Calculated properties

formula; symmetry; case; functional; remark; result; expt.
monoclinic In3AlN3P; Cm; (010) facet, film thickness 7.1 Å; HSEsol; -; calculated minimum direct band gap 1.234 eV; -
tetragonal LaRuPdSi2; I-4m2; (100) facet, film thickness 6.2 Å; vdW-DF2; -; calculated bandgap energy 0.00 eV; -
ScZrPd6; P4/mmm; Hf substituting for Zr, 1 in 4; OFR2; -; energy of substitution -0.19 eV; -
monoclinic NiAu2Sn4; C2/m; (110) facet, film thickness 7.7 Å; HSE12s; -; work function φ 4.36 eV; -
ilmenite NiTiO3; R-3; Mo substituting for Ti, 25% Mo; r²SCAN0; "not the ground state; doubtful"; "calculated widest band gap in the vicinity of the Fermi level 2.638 eV; calculated HOMO-LUMO energy gap ΔEHL 2.638 eV; cell spin magnetic moment 6 Bohr magnetons; largest local magnetic moment (spin contribution) 1.757 Bohr magnetons"; -
tetragonal Mn2Fe5Al; I4/mmm; -; PBEsol+DMFT; -; "maximum dynamically screened moment of a d shell in the paramagnetic state 2.256 Bohr magnetons; largest equal-time local magnetic moment of any d shell 2.562 Bohr magnetons"; -
layered LiNbO2; -; Mn_Li center, 1 out of 8; DFT (LDA); -; "cell spin magnetic moment 4.013 Bohr magnetons; largest local magnetic moment (spin contribution) 3.981 Bohr magnetons"; -
tetragonal IrAl2O6; P4_2/mnm; Hg_Al center, 1 out of 8; HISS; -; density of electronic states g(E) within roughly 0.4 eV on either side of the Fermi level 0.113 states/eV per atom; -
orthorhombic MnAu14Ge; Amm2; v_Au⁰ center (site 6 of 7), simulation box of 32 atoms; DFT-r2SCAN; -; "average outward breathing displacement of the defect's nearest neighbours -0.052 angstrom; largest displacement magnitude among host-lattice atoms 0.142 angstrom"; -
tetragonal TiCrN; P4/nmm; v_N⁰ center, simulation box of 24 atoms; DFT-HSE06; -; density of electronic states g(E) within roughly 0.4 eV on either side of the Fermi level 0.396 states/eV per atom; -
orthorhombic Ce2Si7; Cmmm; (110) facet, film thickness 22.8 Å; r²SCAN+SOC; -; density of electronic states g(E) within roughly 0.2 eV on either side of the Fermi level 0.827 states/eV per atom; -
trigonal CaAu2AgAl2; P-3m1; (11-20) facet, film thickness 6.6 Å; DFT-PBEsol; -; surface energy σ 1.16 J/m^2; -
monoclinic Pt3Si; -; (010) facet, film thickness 3.9 Å; DFT-HSE06; -; calculated bandgap energy 0.00 eV; -
monoclinic H2MnAsO5; C2/c; v_As⁰ center, simulation box of 36 atoms; DFT-r2SCAN; not the ground state; "cell spin magnetic moment 11 Bohr magnetons; largest local magnetic moment (spin contribution) 2.723 Bohr magnetons"; -
trigonal W2RuIr4Cu; P3m1; (11-20) facet, film thickness 5.5 Å; DFT-HSE06; -; density of electronic states g(E) within roughly 0.2 eV on either side of the Fermi level 0.581 states/eV per atom; -
tetragonal HfPd2Si2; I4/mmm; (100) facet, film thickness 5.8 Å; DFT-r2SCAN; -; density of electronic states g(E) within roughly 0.2 eV on either side of the Fermi level 0.613 states/eV per atom; -
Cu2Ni3Ge2; R-3m; neutral C interstitial, 28-atom cell, from the pure elements; DFT-r2SCAN; -; formation energy 2.82 eV; -
orthorhombic Ba2Ru2AsP; Imma; -; DFT-PBEsol; -; "longitudinal wave speed cL in a polycrystal 3.208 km s⁻¹; polycrystalline transverse sound velocity 1.863 km s⁻¹; Debye temperature ΘD from the average sound velocity 205.3 K"; -
Au2AgZn; -; (110)-oriented film, ~10 Å thick, outermost Ag replaced by Cu; DFT-r2SCAN; doubtful; work function φ 4.62 eV; -
rhombohedral MgPbSe2; R3m; -; DFT-PBEsol; -; conduction-band effective mass 0.33 mₑ; -
MgTe2; Pnnm; -; TASK; -; calculated bandgap energy 1.53 eV; -
rhombohedral Eu3Pt2; R-3; -; DFT-r2SCAN; -; "density of electronic states g(E) within roughly 0.4 eV on either side of the Fermi level 3.649 states/eV per atom; spin polarization around the Fermi energy 88.61 %; largest local magnetic moment (spin contribution) 6.892 Bohr magnetons"; -
Mg2Sc6O; Fm-3m; (111) surface, 20.8 Å film; DFT-r2SCAN; -; density of electronic states g(E) within roughly 0.2 eV on either side of the Fermi level 0.950 states/eV per atom; -
tetragonal NaGaGeO4; I-4; N_O center, 1 out of 20; DFT-PBEsol; doubtful; calculated widest band gap in the vicinity of the Fermi level 1.640 eV; -
tetragonal Pt2Ni3Al5; P4/mmm; Pt_Al⁰ center (site 3 of 3), vs. pure elements, 40 atoms/cell; DFT-PBEsol; -; formation energy 0.48 eV; -
Mn2Ta2O7; C2/m; (010) surface, 8.9 Å film; r²SCAN+rVV10; not the ground state; VBM depth below vacuum 5.67 eV; -
trigonal InGaSeTe; P3m1; two-dimensional crystal, thickness 1 layer; rVV10; doubtful; electron affinity 5.14 eV; -
tetragonal BeGeSb2; I-42d; (110) facet, film thickness 8.2 Å; DFT-r2SCAN; -; surface energy σ 0.76 J/m^2; -
15R-SiC; -; Bi_Si center (site 3 of 5), 1 out of 20; r²SCAN+SOC; -; "calculated widest band gap in the vicinity of the Fermi level 1.879 eV; calculated HOMO-LUMO energy gap ΔEHL 0.000 eV"; undoped SiC (15R, R3m): band gap = 3.0 eV (indirect)
tetragonal NbNiGe; I4/mmm; (001) facet, film thickness 12.9 Å; DFT-PBEsol; -; surface energy σ 2.18 J/m^2; -
trigonal Zr8Al4CN3; P-3m1; P_N center (site 2 of 2), 1 out of 9; DFT-r2SCAN; -; density of electronic states g(E) within roughly 0.4 eV on either side of the Fermi level 0.359 states/eV per atom; -
orthorhombic CaAuIn; Pnma; (100) facet, film thickness 7.3 Å; HSE12; -; calculated bandgap energy 0.00 eV; -